rhombohedral K3Sc2AlSb3H3 in R3 | HSE06 hybrid DFT | lowest zone-centre optic mode frequency (negative when imaginary) 32.85 cm^-1
rhombohedral cesium thallium bismuth fluoride (CsTl2BiF6) in R3 | N12 | calculated band gap Eg 4.39 eV
LiCuS in F-43m | DFT (PBEsol) (remark: doubtful) | static dielectric constant κ 11.4
B19 TiPd in Pmma, +1.2% biaxial strain in the (100) plane | PET-MAD-S 1.6 (machine-learned potential) (remark: without LO-TO splitting) | highest Γ-point phonon frequency 243 cm^-1
tetragonal zinc cobalt nitride (Zn3CoN) in P4/mmm | r2SCAN meta-GGA | E_f 0.29 eV/atom
cubic titanium phosphide (TiP) in Fm-3m | optB88-vdW | near-Fermi-level density of states (DOS, window half-width ≈ 0.2 eV) 0.696 states/eV per atom | mean Fermi velocity ⟨vF⟩ 4.869 10⁵ m/s
tetragonal beryllium cadmium mercury selenide (Be2CdHgSe4) in I-4 | DFT (PBEsol) (remark: without LO-TO splitting) | highest Γ-point phonon frequency 502 cm^-1
Mn2FeSn in F-43m | HSE03 | lowest zone-centre optic mode frequency (negative when imaginary) 121.5 cm^-1
orthorhombic SrSbO2Cl in Cmcm | r2SCAN+D3(BJ)-ATM | effective mass of electrons 0.72 mₑ
In3Al2N2As3 in R3m | r2SCAN meta-GGA | near-Fermi-level density of states (DOS, window half-width ≈ 0.2 eV) 0.122 states/eV per atom
monoclinic Mg2LaGdSc4Pt4 in C2/m | DFT (PBEsol) | net spin moment 0.61 μB per atom
monoclinic Al5AsSb4 in Cm | r2SCAN meta-GGA (remark: without LO-TO splitting) | highest Γ-point phonon frequency 340 cm^-1
tetragonal Ta2Cr intermetallic in P4/nmm | r2SCAN meta-GGA (remark: without LO-TO splitting) | highest Γ-point phonon frequency 302 cm^-1
trigonal platinum iridium nickel silicide (PtIrNi2Si2) in P3m1 | DFT (PBEsol) | elastic constant C33 163.8 GPa | elastic constant C44 55.57 GPa | ħω_p (directional average) 4.475 eV | intraband plasma frequency ωp (E ∥ ab) 4.708 eV | ωp ∥ c 3.968 eV | directionally averaged resistivity–mean free path product 14.02 10⁻¹⁶ Ω m²
tetragonal SnSi6C7 in I-4m2 | PET-OMAD-S (machine-learned potential) | isotropic shear modulus μ (Hill approximation) 152.8 GPa | Young's modulus (Voigt–Reuss–Hill average) 365.6 GPa | elastic constant C11 445.0 GPa | elastic constant C12 32.95 GPa | elastic constant C13 126.0 GPa | elastic constant C33 345.5 GPa
orthorhombic CsAu2PSe4 in I222, under 1.5 GPa pressure | GW (G0W0@r2SCAN) | calculated band gap Eg 2.41 eV
ZrTiAu2Al2 in C2/m | optB88-vdW (remark: doubtful: it includes the strain energy of another functional's geometry) | mixing energy relative to TiAuAl and ZrAuAl in the P63/mmc structure -1.000 meV per atom
rhombohedral Al5As2Sb3 in R3m | HISS | effective mass of electrons 0.15 mₑ
monoclinic GaB3Sb2As2 in Cm | r2SCAN meta-GGA | volume 18.0 Å³ per atom
Ag2ZnSnTe4 in I-42m | DFT-LDA | calculated band gap Eg 0.00 eV
tetragonal ruthenium boride (RuB) in I41md | r2SCAN meta-GGA | near-Fermi-level density of states (DOS, window half-width ≈ 0.2 eV) 0.609 states/eV per atom | mean Fermi velocity ⟨vF⟩ 3.272 10⁵ m/s | ħω_p (directional average) 4.695 eV | intraband plasma frequency ωp (E ∥ ab) 5.120 eV | ωp ∥ c 3.701 eV | directionally averaged resistivity–mean free path product 9.892 10⁻¹⁶ Ω m²
orthorhombic HgZn4S4Se in Imm2 | optPBE-vdW | calculated min. direct gap 0.916 eV
orthorhombic rubidium palladium telluride (Rb2PdTe2) in Immm | SG4 | Γ-point frequency of the computational cell's topmost phonon branch 203.4 cm^-1
tetragonal calcium silver tin telluride (CaAg2SnTe4) in I-42m | SevenNet-l3i5 (machine-learned potential) | volume 36.5 Å³ per atom
monoclinic Y3Zn2CdIn6 intermetallic in C2/m | TM | near-Fermi-level density of states (DOS, window half-width ≈ 0.4 eV) 0.359 states/eV per atom
cubic NbNi2In intermetallic in Fm-3m | SOGGA | E_f -0.23 eV/atom
monoclinic Cd4As3P5 in P2 | r2SCAN meta-GGA | density ρ 4.882 g/cm^3 | average nearest-neighbor distance ⟨dNN⟩ 2.392 Å | lattice constant a 4.566 Å | b lattice parameter 7.650 Å | unit-cell parameter c 8.075 Å | β (conventional cell) 90.21 °
tetragonal zirconium zinc silicide (Zr2ZnSi) in P4/mmm | r2SCAN meta-GGA | volume 18.0 Å³ per atom
trigonal calcium yttrium copper germanide (CaYCu2Ge2) in P-3m1 | DFT (PBEsol) | elastic constant C33 74.20 GPa | elastic constant C44 48.79 GPa | polycrystalline Poisson's ratio ν (Hill average) 0.241 | longitudinal wave velocity of the polycrystalline aggregate 4.843 km/s | transverse elastic wave velocity in the polycrystal 2.828 km/s | Debye temperature from elastic constants 350.0 K
orthorhombic titanium indium nitride (Ti3InN) in Cmmm | r2SCAN meta-GGA | near-Fermi-level density of states (DOS, window half-width ≈ 0.2 eV) 0.708 states/eV per atom
tetragonal TiAu2Cu intermetallic in P4/mmm | DFT (PBEsol) (remark: without LO-TO splitting) | highest Γ-point phonon frequency 208 cm^-1
orthorhombic lithium thallium chloride (LiTlCl2) in Cmcm, +3% (010) biaxial strain | DFT (PBEsol) | ΔE vs. the undeformed cell 3.402 meV per atom | average in-plane normal stress (+ tensile, − compressive) 0.716 GPa